With an optimally tuned hybrid (PBE-based, with a spin-orbit correction), we obtain for the cesium copper tungsten selenide CsCuWSe₄ (I4̄, #82) a theoretical Eg^dir − Eg (optimally tuned hybrid) of 0.35 eV. With HSEsol, we obtain for Ge₃SeS₅ (Cc, #9) a V/N of 26.4 A^3/atom. Calculations on the Ti-Al compound TiAl₃ (P6₃/mmc, #194) with DFT-PBE yield a formation energy of -0.32 eV/atom. When TiAl3 (DO22, I4/mmm) is measured, the formation enthalpy is -146.4 kJ/mol (298 K). With DFT (r2SCAN), we obtain for the nickel beryllium boride NiBe₅B (P4/mmm, #123) a bulk elastic modulus of 156 GPa. With DFT (r2SCAN), we obtain for Na₂MnTeO₆ (R3, #146) a net magnetic moment μ of 0.00 μB per atom. With DFT (r2SCAN), we obtain for the Pd-Au-In-Ga compound Pd₂AuIn₄Ga₂ (C2/m, #12) a V/N of 20.5 A^3/atom. With r2SCAN+rVV10, we obtain for gamma-CuBr a net magnetic moment μ of 0.00 μB per atom. With r2SCAN+rVV10, we obtain for the rubidium sodium gold arsenide Rb₂NaAu₃As₂ (P2₁/m, #11) a volumetric mass density of 7.27 g cm⁻³, an E_hull (compound itself excluded from the hull) of 17 meV/atom and a crystal binding energy relative to isolated atoms of 3.04 eV/atom. With r2SCAN+rVV10, we obtain for Na₃WO₃F₃ (R3, #146) a modulus of elasticity in shear of 29 GPa and a modulus of elasticity in tension of 73 GPa. Calculations on the lithium iron oxide Li₂FeO₄ (R3̄, #148) with r2SCAN+U yield a volumetric mass density of 2.57 g cm⁻³ and an E_hull (compound itself excluded from the hull) of 215 meV/atom. With r2SCAN+rVV10, we obtain for the sodium lithium selenide NaLiSe (Pnma, #62) a volumetric mass density of 3.14 g cm⁻³, an E_hull (compound itself excluded from the hull) of -20 meV/atom and a crystal binding energy relative to isolated atoms of 3.17 eV/atom. With DFT (r2SCAN), we obtain for the yttrium beryllium boride YBeB₂ (Pbam, #55) a V/N of 12.9 A^3/atom. Calculations on FeIr (I41/amd) with DFT (r2SCAN) yield a volumetric mass density of 15.57 g cm⁻³, an E_hull (compound itself excluded from the hull) of 104 meV/atom, a crystal binding energy relative to isolated atoms of 5.99 eV/atom and a Fermi-level density of states of 0.69 per eV per atom. With r2SCAN+rVV10, we obtain for the rubidium rhodium niobium oxide RbRh₂NbO₆ (P6₃22, #182) a formation energy of -1.75 eV/atom. Calculations on Sr₂SiS₄ (Ama2, #40) with DFT (r2SCAN) yield a static dielectric constant ε0 of 10.4. Calculations on As₂SeS₂ (Cmc2₁, #36) with r2SCAN+rVV10 yield a volumetric mass density of 3.69 g cm⁻³ and a crystal binding energy relative to isolated atoms of 3.13 eV/atom. Calculations on the manganese tungsten fluoride MnWF₅ (I4̄, #82) with r2SCAN+U yield a net magnetic moment μ of 0.00 μB per atom. With DFT (r2SCAN), we obtain for La2CuBr (R-3m) (no spin) a bulk elastic modulus of 42 GPa. Calculations on β-Ga2Se3 (Cc) with rev-vdW-DF2 yield a theoretical band gap Eg of 0.93 eV. In experiments on it, the band gap is 1.98 eV (β, 300 K, electrical). With hybrid DFT (HSE06), we obtain for the bismuth copper selenide BiCuSe₂ (R3̄m, #166) a theoretical band gap Eg of 0.59 eV. Calculations on Lu₂SbO₃Br₃ (C2/m, #12) with r2SCAN+D4 yield a formation energy of -2.48 eV/atom. Calculations on Mg2ZrI6 (P3m1) with r2SCAN+rVV10 yield a V/N of 32.9 A^3/atom. With DFT (r2SCAN), we obtain for the cesium lithium iridium fluoride Cs₂LiIrF₆ (Fm3̄m, #225) a formation energy of -2.52 eV/atom. With r2SCAN+rVV10, we obtain for the rubidium tantalum sulfide Rb₃TaS₄ (Pnma, #62) a volumetric mass density of 3.73 g cm⁻³, an E_hull (compound itself excluded from the hull) of -209 meV/atom and a crystal binding energy relative to isolated atoms of 4.39 eV/atom. Calculations on L21 ErCu₂In with DFT (r2SCAN) yield a volumetric mass density of 9.73 g cm⁻³, an E_hull (compound itself excluded from the hull) of 31 meV/atom and a Fermi-level density of states of 0.32 per eV per atom. With DFT (r2SCAN), we obtain for KLuHgTe3 (R-3m) a net magnetic moment μ of 0.00 μB per atom. Calculations on the calcium manganese iridium oxide CaMnIrO₆ (P3̄1c, #163) with DFT (r2SCAN) yield a largest local moment of 2.42 μB and a volume magnetization μ0M of 0.00 T. With DFT (r2SCAN), we obtain for the sodium praseodymium manganese oxide NaPrMn₂O₆ (Cmmm, #65) (remark: 4f moments left out) a net magnetic moment μ of 0.00 μB per atom. Calculations on the silver gold oxide AgAu₃O₄ (C2/m, #12) with vdW-DF3-opt2 yield a volumetric mass density of 10.24 g cm⁻³ and an E_hull (compound itself excluded from the hull) of 60 meV/atom. Calculations on In4SiS4 (P-421c) with DFT-PBE yield a formation energy of -0.43 eV/atom. With DFT (r2SCAN), we obtain for LiBa3CoVO8 (P3m1) a formation energy of -2.58 eV/atom. Calculations on the manganese indium aluminum telluride MnInAlTe₄ (I4̄, #82) with DFT (r2SCAN) yield a formation energy of -0.55 eV/atom.